First-principles data

When Ta2WRu [P4/mmm] is calculated with r2SCAN+SOC (remark: doubtful: it includes the strain energy of another functional's geometry), the formation energy is -0.33 eV/atom.

We ran DFT-r2SCAN on Cs2PbSnBr2Cl4 [I4/mmm] and found that its formation energy is -1.63 eV/atom.

When CsTlPb2Br6 [Pmn21] is calculated with revPBE (remark: doubtful: it includes the strain energy of another functional's geometry), the formation energy is -1.14 eV/atom.

When skippenite (Bi2Se2Te) [R-3m] is calculated with PET-OMat-S+D3(BJ) (machine-learned potential), the formation energy is -0.31 eV/atom. In the lab, it shows a formation enthalpy of -128 kJ/mol.

When tetragonal SrTiO3 [I4/mcm] is calculated with WC (remark: doubtful: it includes the strain energy of another functional's geometry), the formation energy is -3.27 eV/atom. In experiments on SrTiO3 (Pm-3m), the formation enthalpy is -1672.4 kJ/mol, or -3.4666 eV/atom (298 K).

We ran DFT-PBE on andalusite (Al2SiO5) and found that its formation energy is -2.95 eV/atom. When it is measured, the formation enthalpy is -2590 kJ/mol, or -3.3554 eV/atom (andalusite, 298 K, assessed for consistency with phase equilibria).

We ran rev-vdW-DF2 on ordered MoS0.25SeTe0.75 [Pm] and found that its formation energy is -0.54 eV/atom.

When GeSc2SeS3 [Imm2] is calculated with DFT (LDA) (remark: doubtful: it includes the strain energy of another functional's geometry), the formation energy is -1.41 eV/atom.

When β-Y2Si2O7 [C2/m] is calculated with MACE-MPA-0 (machine-learned potential), the formation energy is -3.40 eV/atom.

We ran DFT-PBE on rock-salt NiH (remark: doubtful: it includes the strain energy of another functional's geometry) and found that its formation energy is -0.09 eV/atom. When it is measured, the formation enthalpy is -4.4 kJ/mol.

We ran DFT-PBE on Lu2GeSiO7 [Cm] and found that its formation energy is -2.97 eV/atom.

When a sheet of Sb4S3Te3 [Cm] (1 layer) is calculated with r2SCAN+D4 (remark: doubtful: it includes the strain energy of another functional's geometry), the formation energy is -0.12 eV/atom.

When ordered InGa0.5Al0.5O3 [R3] is calculated with SevenNet-l3i5 (machine-learned potential), the formation energy is -1.96 eV/atom.

When ordered Mg0.8Zn0.2O [Immm] is calculated with PBEsol+D3(BJ), the formation energy is -2.69 eV/atom.

We ran DFT (LDA) on LiFe6Ge4 [R-3m] (remark: doubtful: it includes the strain energy of another functional's geometry) and found that its formation energy is -0.21 eV/atom.

When WMo2S4Se2 [Cm] is calculated with SevenNet-l3i5+D3(BJ) (machine-learned potential), the formation energy is -0.88 eV/atom.